With PET-MAD-S 1.6 (machine-learned potential), we obtain for cubic Cu₃PTe₄ (space group P4̄3m, no. 215) an aggregate compressional wave velocity V_P of 3.715 km s⁻¹, a transverse acoustic velocity v_T in polycrystalline form of 1.824 km s⁻¹ and an elastic Debye temperature θ_D of 206.3 K.
Calculations on cubic Cu₂C (space group Fm3̄m, no. 225) with PET-OMat-S (machine-learned potential) yield an aggregate compressional wave velocity V_P of 6.120 km s⁻¹, a transverse acoustic velocity v_T in polycrystalline form of 3.185 km s⁻¹ and an elastic Debye temperature θ_D of 488.6 K.
Calculations on Ag2Ge2Si2As5P (space group P1) with GGA-PBEsol yield an aggregate compressional wave velocity V_P of 4.533 km s⁻¹, a transverse acoustic velocity v_T in polycrystalline form of 2.263 km s⁻¹ and an elastic Debye temperature θ_D of 268.6 K.
With GGA-PBEsol, we obtain for monoclinic Al₃BN₂P₂ (space group Cm, no. 8) an aggregate compressional wave velocity V_P of 9.189 km s⁻¹, a transverse acoustic velocity v_T in polycrystalline form of 5.202 km s⁻¹ and an elastic Debye temperature θ_D of 731.5 K.
With HSE06, we obtain for cubic InOs₂Ta (space group Fm3̄m, no. 225) an aggregate compressional wave velocity V_P of 5.221 km s⁻¹, a transverse acoustic velocity v_T in polycrystalline form of 2.926 km s⁻¹ and an elastic Debye temperature θ_D of 384.4 K.
With GGA-PBEsol, we obtain for orthorhombic AlGa₂CuLa (space group Imm2, no. 44) an aggregate compressional wave velocity V_P of 4.963 km s⁻¹, a transverse acoustic velocity v_T in polycrystalline form of 2.867 km s⁻¹ and an elastic Debye temperature θ_D of 357.0 K.
Calculations on monoclinic In₂RbCsI₄ (space group C2, no. 5) with GGA-PBEsol yield an aggregate compressional wave velocity V_P of 1.783 km s⁻¹, a transverse acoustic velocity v_T in polycrystalline form of 0.835 km s⁻¹ and an elastic Debye temperature θ_D of 77.85 K.
With PET-OMAD-S (machine-learned potential), we obtain for cubic CdCaNaSb (space group F4̄3m, no. 216) an aggregate compressional wave velocity V_P of 3.464 km s⁻¹, a transverse acoustic velocity v_T in polycrystalline form of 1.988 km s⁻¹ and an elastic Debye temperature θ_D of 221.1 K.
With r²SCAN, we obtain for triclinic AlInBeTe₃Se (space group P1, no. 1) an aggregate compressional wave velocity V_P of 3.700 km s⁻¹, a transverse acoustic velocity v_T in polycrystalline form of 2.122 km s⁻¹ and an elastic Debye temperature θ_D of 227.4 K.
With PET-OMAD-S (machine-learned potential), we obtain for cubic AgYMg₂ (space group F4̄3m, no. 216) an aggregate compressional wave velocity V_P of 4.145 km s⁻¹, a transverse acoustic velocity v_T in polycrystalline form of 2.145 km s⁻¹ and an elastic Debye temperature θ_D of 256.5 K.
Calculations on monoclinic Co₅Ni (space group P2/m, no. 10) with GGA-PBEsol yield an aggregate compressional wave velocity V_P of 6.471 km s⁻¹, a transverse acoustic velocity v_T in polycrystalline form of 3.484 km s⁻¹ and an elastic Debye temperature θ_D of 530.5 K.
With PET-OMAD-S (machine-learned potential), we obtain for MgO (space group Pm-3n) an aggregate compressional wave velocity V_P of 7.763 km s⁻¹, a transverse acoustic velocity v_T in polycrystalline form of 3.688 km s⁻¹ and an elastic Debye temperature θ_D of 505.5 K. In the lab, MgO (Fm-3m) shows a transverse speed of sound of 6.041 km/s and a Debye temperature of 946 K (limit as T approaches 0 K). In the lab, MgO (periclase, Fm-3m) shows a longitudinal speed of sound of 9.7 km/s (298 K, isotropic aggregate (VRH)).
With GGA-PBEsol, we obtain for half-Heusler NaZnSb (space group F-43m) an aggregate compressional wave velocity V_P of 3.953 km s⁻¹, a transverse acoustic velocity v_T in polycrystalline form of 2.304 km s⁻¹ and an elastic Debye temperature θ_D of 268.9 K.
Calculations on cubic AuCu₄Hf (space group F4̄3m, no. 216) with MACE-MPA-0 (machine-learned potential) yield an aggregate compressional wave velocity V_P of 4.364 km s⁻¹, a transverse acoustic velocity v_T in polycrystalline form of 2.274 km s⁻¹ and an elastic Debye temperature θ_D of 314.7 K.
With PET-OMAD-S (machine-learned potential), we obtain for cubic InTa₃ (space group Pm3̄n, no. 223) an aggregate compressional wave velocity V_P of 3.833 km s⁻¹, a transverse acoustic velocity v_T in polycrystalline form of 1.541 km s⁻¹ and an elastic Debye temperature θ_D of 197.8 K.
Calculations on rhombohedral Bi₂Ca₃Ba₃SbH₃ (space group R32, no. 155) with LDA yield an aggregate compressional wave velocity V_P of 3.379 km s⁻¹, a transverse acoustic velocity v_T in polycrystalline form of 1.811 km s⁻¹ and an elastic Debye temperature θ_D of 200.5 K.
With SevenNet-0+D3(BJ) (machine-learned potential), we obtain for Sr6SnGeNF (space group F-43m) an aggregate compressional wave velocity V_P of 3.523 km s⁻¹, a transverse acoustic velocity v_T in polycrystalline form of 1.954 km s⁻¹ and an elastic Debye temperature θ_D of 215.1 K.
Calculations on SrCaYAgSe4 (space group P2/m) with GGA-PBEsol yield an aggregate compressional wave velocity V_P of 4.208 km s⁻¹, a transverse acoustic velocity v_T in polycrystalline form of 2.245 km s⁻¹ and an elastic Debye temperature θ_D of 254.4 K.
With GGA-PBEsol, we obtain for monoclinic AlZn₃La₂ (space group Cm, no. 8) an aggregate compressional wave velocity V_P of 3.902 km s⁻¹, a transverse acoustic velocity v_T in polycrystalline form of 2.241 km s⁻¹ and an elastic Debye temperature θ_D of 266.4 K.
Calculations on monoclinic VTa₂NbC₂ (space group Pm, no. 6) with GGA-PBEsol yield an aggregate compressional wave velocity V_P of 5.959 km s⁻¹, a transverse acoustic velocity v_T in polycrystalline form of 3.209 km s⁻¹ and an elastic Debye temperature θ_D of 453.9 K.
With LDA, we obtain for GaAl2P2N (space group Imm2) an aggregate compressional wave velocity V_P of 7.551 km s⁻¹, a transverse acoustic velocity v_T in polycrystalline form of 4.126 km s⁻¹ and an elastic Debye temperature θ_D of 538.3 K.
With PET-MAD-S 1.6 (machine-learned potential), we obtain for cubic SnRuNb₆ (space group Pm3̄, no. 200) an aggregate compressional wave velocity V_P of 4.908 km s⁻¹, a transverse acoustic velocity v_T in polycrystalline form of 2.394 km s⁻¹ and an elastic Debye temperature θ_D of 306.4 K.
Calculations on Cs4Zn2SnSi (space group Amm2) with HISS yield an aggregate compressional wave velocity V_P of 2.166 km s⁻¹, a transverse acoustic velocity v_T in polycrystalline form of 1.068 km s⁻¹ and an elastic Debye temperature θ_D of 103.1 K.
Calculations on tetragonal HgAgCuI₄ (space group I4̄, no. 82) with GGA-PBEsol yield an aggregate compressional wave velocity V_P of 2.087 km s⁻¹, a transverse acoustic velocity v_T in polycrystalline form of 1.126 km s⁻¹ and an elastic Debye temperature θ_D of 115.8 K.